Calculated properties

H diffusion along the coincidence interface of Mo(110) with N-terminated wurtzite AlN(000-1) (matched at 6:5 surface cells, rotated by 19.5°, AlN strained by 1.4% and -0.6%) was studied in RPBE (remark: the same calculation in r2SCAN missed its lab check; an idealized interface), where its relative energy of substitutional H, referenced to the most stable H state there equals 0.13 eV and its relative energy of interstitial H, referenced to the most stable H state there equals 0.00 eV.